{"compound": "CaCuO2", "space_group": "Cmcm", "system": "(001) surface, 5.7 Å film", "method": "DFT (PBEsol)", "density of states within about 0.2 eV of the Fermi level [states/eV per atom]": 0.833}
{"compound": "(11-20) CuLa2Si surface", "space_group": "R3m", "system": "8.4 Å slab", "method": "hybrid DFT (HSE06)", "density of states within about 0.2 eV of the Fermi level [states/eV per atom]": 0.559}
{"compound": "W4Ta", "space_group": "I4/m", "method": "MGGAC", "density of states within about 0.2 eV of the Fermi level [states/eV per atom]": 0.345}
{"compound": "Ag2H2F5", "space_group": "Immm", "method": "DFT (LDA)", "density of states within about 0.2 eV of the Fermi level [states/eV per atom]": 0.545}
{"compound": "(100) CaBa surface", "space_group": "P4/nmm", "system": "14.0 Å slab", "method": "DFT (LDA)", "density of states within about 0.2 eV of the Fermi level [states/eV per atom]": 1.438}
{"compound": "(010) AlCoLa surface", "space_group": "C2/m", "system": "6.6 Å slab", "method": "DFT (r2SCAN)", "density of states within about 0.2 eV of the Fermi level [states/eV per atom]": 0.789}
{"compound": "Ba4Au3", "space_group": "R-3m", "method": "DFT (r2SCAN)", "density of states within about 0.2 eV of the Fermi level [states/eV per atom]": 0.774}
{"compound": "(100) IrCoLaGe2 surface", "space_group": "I-4m2", "system": "6.1 Å slab", "method": "DFT (PBEsol)", "density of states within about 0.2 eV of the Fermi level [states/eV per atom]": 0.720}
{"compound": "(100) Sn2InPdBa surface", "space_group": "I4mm", "system": "7.3 Å slab", "method": "r2SCAN+SOC", "remark": "doubtful", "density of states within about 0.2 eV of the Fermi level [states/eV per atom]": 0.499}
{"compound": "ScAs", "system": "(001) film, about 14 Å thick, with Lu for the outermost Sc", "method": "DFT (PBEsol)", "density of states within about 0.2 eV of the Fermi level [states/eV per atom]": 0.138}
{"compound": "PtPdCu2", "system": "(110) film, about 8 Å thick, with Ag for the outermost Cu", "method": "DFT (PBEsol)", "density of states within about 0.2 eV of the Fermi level [states/eV per atom]": 1.069}
{"compound": "HfPtPd2", "space_group": "Cmcm", "system": "(001) surface, 9.2 Å film", "method": "DFT (PBEsol)", "density of states within about 0.2 eV of the Fermi level [states/eV per atom]": 0.357}
{"compound": "NiCoRhIr", "space_group": "R3m", "method": "DFT (r2SCAN)", "density of states within about 0.2 eV of the Fermi level [states/eV per atom]": 1.199, "mean Fermi velocity [10⁵ m/s]": 3.178, "spin polarisation near the Fermi level [%]": -20.99, "largest spin moment on one atom [μB]": 2.073}
{"compound": "(10-10) Fe3CrSb4 surface", "space_group": "P-3m1", "system": "3.4 Å slab", "method": "DFT (PBEsol)", "density of states within about 0.2 eV of the Fermi level [states/eV per atom]": 0.832, "spin polarisation near the Fermi level [%]": -49.53, "largest spin moment on one atom [μB]": 3.564}
{"compound": "(010) Mo3VNb surface", "space_group": "Cmcm", "system": "15.6 Å slab", "method": "SG4", "density of states within about 0.2 eV of the Fermi level [states/eV per atom]": 0.824}
{"compound": "Hf2CN", "space_group": "P4/nmm", "system": "(100) surface, 8.0 Å film", "method": "DFT (r2SCAN)", "density of states within about 0.2 eV of the Fermi level [states/eV per atom]": 0.369}
{"compound": "Mg2Tl", "space_group": "P-62m", "system": "(10-10) surface, 14.1 Å film", "method": "DFT (r2SCAN)", "remark": "doubtful", "density of states within about 0.2 eV of the Fermi level [states/eV per atom]": 0.297}
{"compound": "Ru2O5", "space_group": "C2/m", "method": "DFT (LDA)", "density of states within about 0.2 eV of the Fermi level [states/eV per atom]": 0.388}
{"compound": "(10-10) Y3PTe2 surface", "space_group": "P-3m1", "system": "14.3 Å slab", "method": "SCAN+rVV10", "density of states within about 0.2 eV of the Fermi level [states/eV per atom]": 0.471}
{"compound": "Nb7Ti", "space_group": "I4/mmm", "method": "r2SCAN+SOC", "density of states within about 0.2 eV of the Fermi level [states/eV per atom]": 1.563}
{"compound": "(110) AlOsMoLi surface", "space_group": "F-43m", "system": "10.6 Å slab", "method": "optB86b-vdW", "density of states within about 0.2 eV of the Fermi level [states/eV per atom]": 0.653}
{"compound": "(010) Zn3NiPt surface", "space_group": "C2/c", "system": "13.6 Å slab", "method": "hybrid DFT (HSE06)", "density of states within about 0.2 eV of the Fermi level [states/eV per atom]": 0.236}
{"compound": "(11-20) Zr2HfN surface", "space_group": "R-3m", "system": "9.6 Å slab", "method": "DFT (LDA)", "density of states within about 0.2 eV of the Fermi level [states/eV per atom]": 1.135}
{"compound": "SnAsTe3", "space_group": "R3m", "method": "r2SCAN+rVV10+SOC", "density of states within about 0.2 eV of the Fermi level [states/eV per atom]": 0.453}
{"compound": "(101) SnAg4Sb surface", "space_group": "P4/mmm", "system": "13.6 Å slab", "method": "MS1", "remark": "doubtful", "density of states within about 0.2 eV of the Fermi level [states/eV per atom]": 0.336}
{"compound": "(110) ZnZrHfMg surface", "space_group": "P4mm", "system": "10.9 Å slab", "method": "BLYP", "density of states within about 0.2 eV of the Fermi level [states/eV per atom]": 0.974}
{"compound": "PtNi", "system": "film, in (001) orientation,, t ≈ 8 Å, outermost Ni atoms replaced with Fe", "method": "DFT (PBEsol)", "density of states within about 0.2 eV of the Fermi level [states/eV per atom]": 1.023, "spin polarisation near the Fermi level [%]": -39.31, "largest spin moment on one atom [μB]": 3.236}
{"compound": "InZnAuBa", "space_group": "R3m", "method": "DFT (LDA)", "density of states within about 0.2 eV of the Fermi level [states/eV per atom]": 0.709, "mean Fermi velocity [10⁵ m/s]": 4.133}
{"compound": "Al2AuTi3", "space_group": "Cmmm", "method": "MS-PBEl", "density of states within about 0.2 eV of the Fermi level [states/eV per atom]": 0.923}
{"compound": "(11-20) FeZrSb surface", "space_group": "P6_3mc", "system": "6.5 Å slab", "method": "hybrid DFT (HSE06)", "density of states within about 0.2 eV of the Fermi level [states/eV per atom]": 0.339, "spin polarisation near the Fermi level [%]": 1.79, "largest spin moment on one atom [μB]": 2.875}
{"compound": "Ta4In", "space_group": "C2/m", "system": "(100) surface, 6.8 Å film", "method": "MVS", "remark": "doubtful: the cells may differ in a second way, such as a distortion that only some of them made, so their differences needn't come from the stated change", "density of states within about 0.2 eV of the Fermi level [states/eV per atom]": 1.152}
{"compound": "(100) Pd2Y3 surface", "space_group": "P4/mbm", "system": "15.4 Å slab", "method": "DFT (PBEsol)", "density of states within about 0.2 eV of the Fermi level [states/eV per atom]": 0.977}